Calculated properties

| Formula | Case | Method | Remark | Result |
|---|---|---|---|---|
| bare W(110) slab | reaction [C4H9S]* + TaCl5 → Cl* + [C4H9S]TaCl4 at a full inhibitor layer of butanethiol (bound by BuSH → C4H9S* + ½ H2; 6.1 per nm²), less one molecule per cell,, 1.48 nm² supercell, gas pressure 10 Pa | transition-state theory on optB88-vdW//r2SCAN+rVV10 | not checked against measurements; from a constrained structure, not a true saddle; other bonds change too; the adsorbed precursor is ionized, so this holds only at about one per cell; the reference layer relaxed to a lower form; the top may be a constrained point on the way into the layer; with estimated vibrations | activation energy of the reaction from the adsorbed state, from the local Arrhenius slope at 400 °C 1.28 eV; log10(k/s⁻¹) from the adsorbed state at 400 °C 2.8 |
| a-HfO₂ slab with 6.7 surface OH per nm² | reaction [C4H10N]* + HfCl4 → Cl* + [C4H10N]HfCl3 at a full inhibitor layer of butylamine (bound by BuNH2 + OH* → C4H10N* + H2O; 4.2 per nm²), 1.19 nm² supercell, gas pressure 10 Pa | transition-state theory on ωB97M-V//r2SCAN+rVV10 | not checked against measurements; one patch of a glass that a learned potential made; with estimated vibrations | log10 of the site-normalized net reaction rate in s⁻¹ at 150 °C, with competing channels neglected 0.3; log10 of the site-normalized net reaction rate in s⁻¹ at 250 °C, with competing channels neglected 0.1; log10 of the site-normalized net reaction rate in s⁻¹ at 350 °C, with competing channels neglected -0.1 |
| amorphous SiO2 with 4.1 OH per nm², carrying the product of O-H* + Ru(acac)2(CO)2 → O-Ru(acac)(CO)2* + Hacac | reaction Ru(acac)(CO)2* + H2 → RuH(CO)2* + Hacac, 1.45 nm² cell | r2SCAN+rVV10 | one patch of a glass that a learned potential made; the precursor's own reaction is doubtful; the slab has a lower form | ΔE_ZPE of the transition state with respect to the isolated reactants 0.11 eV |
| AlN(0001) (3 NH₂ + 1 NH₃ on every four surface Al atoms) with the surface product of N-H* + MoO₂Br₂ → N-MoO₂Br* + HBr | H2 adsorbed, 1.00 nm² supercell, gas pressure 10 Pa | transition-state theory on rev-vdW-DF2//r2SCAN+rVV10 | not checked against measurements; the polar slab has an unscreened field; the precursor's own reaction is doubtful | log10 of the equilibrium fractional coverage of the molecular (non-dissociated) precursor state at 250 °C, ignoring its reactions -7.5 |
| bare Cu(111) slab | reaction [C4H9S]* + Ru(EtCp)(NC4H4) → EtCp* + [C4H9S]Ru(NC4H4) (Ru(EtCp)(NC4H4) = (ethylcyclopentadienyl)(pyrrolyl)ruthenium) at a full inhibitor layer of butanethiol (bound by BuSH → C4H9S* + ½ H2; 6.1 per nm²), slab cell with a surface area of 1.48 nm² | rev-vdW-DF2//r2SCAN+rVV10 | not checked against measurements; a structure isn't fully relaxed; a surface atom is drawn up, over an unknown barrier; an inhibitor lifts off the surface, over an unknown barrier; from a constrained structure, not a true saddle | transition-state energy referenced to the reactants at infinite separation 4.23 eV; activation energy from the adsorbed state 4.60 eV |
| amorphous WO3 with 4.1 OH per nm² (a model of tungsten's native oxide) | reaction C6H11* + H2O → C6H12O + H* at a full inhibitor layer of 3-hexyne (bound by hexyne + H* → C6H11*; 2.7 per nm²), 1.46 nm² cell, gas at 10 Pa | transition-state theory on HSE06-D3(BJ)//r2SCAN+rVV10 | r2SCAN+rVV10 missed its lab check on layers' densities and losses; an approximate top, which may be no true saddle; one patch of a glass that a learned potential made; with estimated vibrations | log10(k/s⁻¹) from the adsorbed state at 250 °C -10.2 |
| amorphous Al2O3 with 7.2 OH per nm² | reaction [C6H5O3P]H* + MoCl5 → [C6H5O3P]MoCl4* + HCl at a full inhibitor layer of phenylphosphonic acid (bound by PhPO3H2 + OH* → PC6H6O3* + H2O; 3.6 per nm²), less one molecule per cell,, 1.11 nm² cell, gas at 10 Pa | transition-state theory on HSE06-D3(BJ)//r2SCAN+rVV10 | not checked against measurements; an unconfirmed saddle; one patch of a glass that a learned potential made; the reference layer relaxed to a lower form; the slab has a lower form; with estimated vibrations | log10(k/s⁻¹) from the adsorbed state at 400 °C -3.6 |
| bare Ru(0001) | reaction CCTBA → Co2(CO)5(C6H10)* + CO* (CCTBA = dicobalt hexacarbonyl tert-butylacetylene) at a full inhibitor layer of butanethiol (bound by BuSH → C4H9S* + ½ H2; 5.7 per nm²), 1.57 nm² cell, gas at 10 Pa | transition-state theory on optB88-vdW//r2SCAN+rVV10 | not checked against measurements; a surface atom is drawn up, over an unknown barrier; from a constrained structure, not a true saddle; the final products' energy is unknown; the inhibitors move aside, over an unknown barrier; with estimated vibrations | log10 of the site-normalized net reaction rate in s⁻¹ at 150 °C, with competing channels neglected -59.8; log10 of the site-normalized net reaction rate in s⁻¹ at 250 °C, with competing channels neglected -49.5; log10 of the site-normalized net reaction rate in s⁻¹ at 350 °C, with competing channels neglected -42.4 |
| Si0.5Ge0.5(100), with OH on each dimer's Si and H on its Ge, on alternate sides of the row | inhibitor layer of (dimethylamino)trimethylsilane (bound by SiMe3(NMe2) + H* → SiC3H9* + C2H7N), 1.22 nm² cell, 0.8 molecules per nm² | r2SCAN+rVV10 | - | fraction of surface area covered by the molecules' vdW spheres 0.24; largest opening diameter 8.6 angstrom; average height of each molecule's highest atom above the surface 3.7 angstrom |
| a-Ta₂O₅ slab with 4.7 surface OH per nm² | reaction SiMe3(NMe2) → SiMe3* + NMe2* (SiMe3(NMe2) = (dimethylamino)trimethylsilane), 1.27 nm² supercell, gas pressure 10 Pa | transition-state theory on ωB97M-V//r2SCAN+rVV10 | r2SCAN+rVV10 missed its lab check on sticking probabilities; one patch of a glass that a learned potential made; the product can fall back, so it assumes a further step that takes 1 s; the slab has a lower form; with estimated vibrations | log10 of the site-normalized net reaction rate in s⁻¹ at 150 °C, with competing channels neglected 0.0 |
| bare C54-TiSi2(001) | reaction [C4H9O3P]H* + Hf(NMe2)4 → [C4H9O3P]Hf(NMe2)3* + HNMe2 (Hf(NMe2)4 = tetrakis(dimethylamido)hafnium) at a full inhibitor layer of butylphosphonic acid (bound by BuPO3H2 → PC4H10O3* + H*; 3.8 per nm²), less one molecule per cell,, 1.57 nm² cell, gas at 10 Pa | transition-state theory on r2SCAN+rVV10 | not checked against measurements; from a constrained structure, not a true saddle; the slab has a lower form; the true top may be higher; with estimated vibrations | activation energy of the reaction from the adsorbed state, from the local Arrhenius slope at 250 °C 0.08 eV; log10(k/s⁻¹) from the adsorbed state at 250 °C 7.3; log10 of the probability of reaction per gas-surface collision at 250 °C -5.2 |
| bare TiN(100) slab | reaction Ru(tmm)(CO)3 → Ru(tmm)(CO)2* + CO* (Ru(tmm)(CO)3 = tricarbonyl(trimethylenemethane)ruthenium) at a full inhibitor layer of CF3C2H4SH (bound by CF3C2H4SH → C3H4SF3* + ½ H2; 5.6 per nm²), less one molecule per cell,, 1.78 nm² supercell, gas pressure 10 Pa | transition-state theory on rev-vdW-DF2//r2SCAN+rVV10 | not checked against measurements; a structure isn't fully relaxed; from a constrained structure, not a true saddle; with estimated vibrations | log10 of the probability of reaction per gas-surface collision at 250 °C -34.5 |
| bare Co(0001) slab | reaction RuCp2 → C10H9Ru* + H* (by C-H scission; RuCp2 = bis(cyclopentadienyl)ruthenium), slab cell with a surface area of 0.84 nm² | r2SCAN+rVV10 | - | dTS(C–H) of the bond cleaved in the reaction 1.44 angstrom; lower bound on the magnitude of the imaginary vibrational frequency at the transition state 816 cm⁻¹; ΔE_ZPE of the transition state with respect to the isolated reactants -0.29 eV |
| amorphous MoO3 with 4.1 OH per nm² (a model of molybdenum's native oxide), carrying the product of Ru(cymene)(chd) → Ru(cymene)* + chd | reaction Ru(cymene)* + H2 → Ru(H2)* + cymene, slab cell with a surface area of 1.46 nm² | HSE06-D3(BJ)//r2SCAN+rVV10 | not checked against measurements; a lower path may exist; from a constrained structure, not a true saddle; one patch of a glass that a learned potential made; the precursor's own reaction is doubtful | transition-state energy referenced to the reactants at infinite separation 0.59 eV |
| β-Si3N4(0001) with 6.0 OH and 6.0 NH per nm², carrying the product of Mo(cht)(CO)3 → Mo(cht)(CO)2* + CO | reaction Mo(cht)(CO)2* + H2 → Mo(cht)(CO)2(H2) (which leaves the surface), 1.50 nm² supercell, gas pressure 10 Pa | transition-state theory on optB88-vdW//r2SCAN+rVV10 | not checked against measurements; the precursor's own reaction is doubtful; the slab has a lower form | activation energy of the reaction from the adsorbed state, from the local Arrhenius slope at 250 °C 0.69 eV; log10(k/s⁻¹) from the adsorbed state at 250 °C 4.9; base-10 logarithm of the reverse rate coefficient in s⁻¹ at 250 °C 8.8; EA (Arrhenius) for volatile product desorption at 250 °C 0.65 eV; log10[k_des(product) (s⁻¹)] at 250 °C 11.6; log10 of the probability of reaction per gas-surface collision at 250 °C -7.7 |
| NiSi(010) without adsorbates, in the Pnma convention that takes b as the shortest axis | reaction MoCl5 → MoCl4* + Cl* at a full inhibitor layer of butanethiol (bound by BuSH → C4H9S* + H*; 4.4 per nm²), less one molecule per cell,, 1.13 nm² supercell, gas pressure 10 Pa | transition-state theory on optB88-vdW//r2SCAN+rVV10 | not checked against measurements; an unconfirmed saddle; the product can fall back, so it assumes a further step that takes 1 s; the reference layer relaxed to a lower form; the slab has a lower form; with estimated vibrations | log10 of the site-normalized net reaction rate in s⁻¹ at 250 °C, with competing channels neglected -1.2; log10 of the site-normalized net reaction rate in s⁻¹ at 400 °C, with competing channels neglected -2.4; log10 of the site-normalized net reaction rate in s⁻¹ at 550 °C, with competing channels neglected -4.5 |